DFT results

Calculations on the gas-phase dissociative ionization e⁻ + AlCl2(SMe) → AlCl(SMe)⁺ + Cl + 2 e⁻ with ωB97M-V//ωB97X-D3(BJ) (remark: not checked against measurements) yield a thermochemical threshold at 0 K of 12.21 eV.
With TASK on r2SCAN geometries, we obtain for heavily phosphorus-doped 4H-SiC (P6_3mc) with 0.781% silicon-site substitution (3.8×10²⁰ cm⁻³) (periodically repeated neutral dopants, k site coordinated by 4 C, r2SCAN lattice constants of the pristine host, site symmetry 3m, no SOC) (remark: not checked against measurements; another form is close in energy, and other methods may prefer it) a shift of the valence band maximum on doping, referenced to the host atomic cores of -0.012 eV, a band-unfolding weight of the VBM state of 99 %, an atom-projected weight of P at the valence band edge EV of 0.1 %, a dopant-induced CB edge shift (host-core reference) of -0.038 eV, a fraction of spectral weight preserved at the conduction band edge of 96 % and a CBM weight on P of 1.8 %.
With r2SCAN+rVV10, we obtain for wurtzite AlN alloyed with Sc at 50% of the cation sites ((0001) film, -1% biaxial strain, Al₂₄Sc₂₄N₄₈ SQS cell, homogeneous polarization switching via the h-BN-like structure) a half the switched polarization along c of 91.9 μC/cm², an average relative displacement of anions and cations on polarization reversal of 0.888 angstrom and an effective charge of an anion over its travel of -3.09 e.
Calculations on a pair made of hydrogen in an interstitial position and a missing nitrogen atom in β-silicon nitride (charge -3, spin 1/2, on the N site with 3 Si at a mean 1.74 Å, about Cs symmetry, nucleus: Si with 4 N at 1.69 to 1.77 Å, 3.41 Å from the atom with the most spin) with r2SCAN on HSE06 geometries (remark: the isotropic part lacks core polarization) yield an isotropic hyperfine constant a(²⁹Si) of -48.2 MHz and an axial spin-dipolar term b of the ²⁹Si A-tensor (A∥ = a_iso + 2b) of -2.33 MHz.
With LDA, we obtain for indium-doped tetragonal Hf₀.₅Zr₀.₅O₂ (space group P42/nmc) with In on 18.8% of its cation sites and compensating vacancies on 4.69% of its O sites (fully relaxed Hf₁₃Zr₁₃In₆O₆₁ supercell, one special quasi-random structure) (remark: not checked against measurements; the tetragonal cell is distorted, and is tetragonal only on average; nearer to cubic than to tetragonal) an average high-frequency dielectric constant ε∞ of 5.26.
Calculations on the recoil ejection of Si from the surface of bare α-quartz SiO2(0001), closed by siloxane bridges (kick along the outward normal to the Si atom, which has 4 Si-O bonds to the surface and lies 0.63 Å below the highest atom, 1.44 nm² cell at 0 K) with r2SCAN molecular dynamics (remark: not checked against measurements; from the kinematics of one elastic head-on hit from behind, so not a sputtering threshold) yield a lowest helium ion kinetic energy that can impart the threshold recoil of 58.7 eV, a lowest neon ion kinetic energy that can impart the threshold recoil of 26.3 eV, a lowest argon ion kinetic energy that can impart the threshold recoil of 26.4 eV, a lowest krypton ion kinetic energy that can impart the threshold recoil of 34.1 eV, a lowest xenon ion kinetic energy that can impart the threshold recoil of 44.1 eV and a minimum incident electron energy to transfer the threshold recoil energy of 261 keV.
With PBEsol (partly with r2SCAN force constants) + T-matrix and Boltzmann transport, we obtain for W on In's site in bixbyite In2O3 (Ia-3) (C2-symmetric In site, charge +3, no free-carrier scattering, 1e20 defects/cm³) (remark: the same calculation in r2SCAN missed its lab check on dopants that give free carriers) a lattice thermal conductivity κL at 300 K in the mass-only approximation for defect scattering of 12.2 W/m·K.
Calculations on a Hf atom (in C6H15HfN2; bonded to 2 N and C, and to 2 O of the surface) of the adsorbed product of the step O-Hf(NEtMe)3* → O-Hf(NEtMe)(NMeCHMe)* + HNEtMe (earlier: Hf(NEtMe)4 binds at O-H and loses NEtMe as HNEtMe) on HfO₂(1̄11) (monoclinic, hydroxylated, 2.3 terminal OH nm⁻² + 2.3 bridging OH nm⁻²) (at a coverage of 0.76/nm²) with r2SCAN ΔSCF on r2SCAN+rVV10 geometries (remark: its lab check passed, but had no case like this; its calibration, in a metal, may not carry over; the product may have lower forms; less sure for a transition metal in a compound) yield a Hf 4f7/2 core ionization energy (relative to the vacuum level of the surface with no adsorbate, calibrated using one experimental peak) of 20.43 eV.
Calculations on the reaction Ir(acac)(CO)2(g) → Ir(s) + 3/2 C2H2(g) + 4 CO(g) + 2 H2(g) (acac: acetylacetonate) with ωB97M(2) with measured sublimation enthalpies (remark: the same calculation in ωB97M-V missed its lab check) yield a ΔH_rxn(298 K) of 6.64 eV.
Calculations on magnesium incorporated on the aluminum sublattice in Al₇InN₈ (Cm) (atomically ordered alloy, substitution at the 2a Wyckoff site, 4 neighbouring N atoms, average site–N distance 1.91 Å) with HSE06 (remark: a lower state may be missing; a further charge may be stable; not checked against measurements) yield a most positive thermodynamically stable charge state of 0.00 e and a lowest stable charge state of -1 e.
Calculations on a Ga atom (bonded to 4 O; 3.93 Å from the defect) at an O vacancy holding one H (charge -1; as H on metal; the missing O was bonded to 1 In and 2 Zn; nearest metals Zn at 1.9 Å, Zn at 2.3 Å, Zn at 2.9 Å, In at 2.9 Å and Zn at 3.3 Å) in amorphous 1:1:2 indium-gallium-zinc oxide with HSE06 on r2SCAN geometries (remark: such values missed their lab check; a learned potential made the glass; it may ionize in a larger cell; metals trap two of the electrons, and in HSE06 such forms are almost never as stable as charge +1; includes a lasting rearrangement of the glass) yield a ⁷¹Ga QCC (C_Q) of 18.6 MHz.
Calculations on the reaction cyclo[CCHCHCHCH]* → cyclo[CCHCCHCH]* + H* on N-terminated ε-TaN(10-11) with harmonic transition-state theory on rev-vdW-DF2 (remark: this method missed its lab check on barriers) yield a base-10 logarithm of the forward reaction rate constant in s⁻¹ at 200 °C of -2.9, a base-10 logarithm of the forward reaction rate constant in s⁻¹ at 300 °C of -0.2, a base-10 logarithm of the forward reaction rate constant in s⁻¹ at 400 °C of 1.7 and a log10 kb (s⁻¹ per site, unit coverages) at 300 °C of 0.6.
Calculations on an adatom of Au on free-standing puckered monolayer GeS with HSE06 (remark: not checked against measurements) yield a formation enthalpy of the neutral defect with respect to fcc Au of 1.65 eV.
Calculations on a missing indium atom in IGZO (P2/m) (Ga and Zn ordered in rows, charge -2, spin 1/2, on the In site with 6 O at a mean 2.19 Å, about Cs symmetry, nucleus: Zn with 5 O at 1.96 to 2.21 Å, 2.02 Å from the atom with the most spin) with r2SCAN on HSE06 geometries (remark: the isotropic part lacks core polarization) yield a ⁶⁷Zn isotropic hyperfine interaction A_iso of -25.5 MHz and a Zn-67 anisotropic HFCC A_dip (A∥ = A_iso + 2A_dip) of 3.85 MHz.
Calculations on an O atom (bonded to 4 In and 1 Zn at 2.09 to 2.51 Å) in amorphous oxide of In and Zn in the atomic ratio 2:1 (quenched, defect-free, sample ID 1) with LAK on r2SCAN geometries (remark: such values missed their lab check; a learned potential made the glass) yield a ¹⁷O QCC (C_Q) of 1.50 MHz.
With optB88-vdW//rev-vdW-DF2, we obtain for layer of C adatoms on the (110) surface of CoSi₂ with mixed Co-Si termination (cell cross-section 1.21 nm^2) (remark: not checked against measurements) an E_f per adsorbate at 0.8 nm⁻² (average, referenced to CH₄(g) and H₂(g)) of 2.21 eV and an E_f per adsorbate at 2.5 nm⁻² (average, referenced to CH₄(g) and H₂(g)) of 2.34 eV.